Computed values

amorphous Ge18S67.2Se14.8 / r2SCAN+D3 (remark: a learned potential made the glass) / calculated gap without tail states: 2.32 eV
non-crystalline S$_{0.413}$As$_{0.24}$Se$_{0.232}$Si$_{0.115}$ / DFT-HSE06 (remark: a learned potential made the glass) / calculated gap without tail states: 2.71 eV